DFT results

Within PET-OMat-S+D3(BJ) (machine-learned potential), RbLiSnCl$_6$ (P312, trigonal) (+0.8% biaxial strain in the (0001) plane) is found to have a mean atomic volume of 29.5 Å³/atom.
Within r2SCAN, L12 Mg3In (Pm-3m) is found to have a room-temperature resistivity of 6.2 μΩ cm.
VMnIrNi (Pmmm, orthorhombic) was studied in r2SCAN-L (remark: doubtful), where its electronic DOS in a window of about ±0.2 eV centered on the Fermi energy equals 0.926 states/eV per atom, its avg. Fermi velocity v$_F$ equals 2.933 10⁵ m/s, its spin polarisation of the electronic states near the Fermi level equals -13.64 % and its largest local magnetic moment (spin contribution) equals 2.952 μB.
AgPtCuAl (Pmmm, orthorhombic) was studied in HISS, where its mean atomic volume equals 14.5 Å³/atom.
Within PBEsol, Ti5Al2 (C2/m) (at 12 GPa) is found to have a mean atomic volume of 14.8 Å³/atom.
Ba$_2$ZnF$_6$ (P$\bar{3}$m1, trigonal) was studied in LDA, where its one-third of the trace of the high-frequency dielectric tensor equals 2.748, its zero-frequency electronic refractive index (directional average) equals 1.658 and its extraordinary minus ordinary refractive index equals -0.002.
antifluorite K$_2$S was studied in LDA (remark: without LO-TO splitting), where its highest-frequency Γ mode without LO–TO splitting equals 182 cm-1.
Within PBEsol, Li2InGaS3Se (P1) is found to have a static dielectric constant κ of 8.3.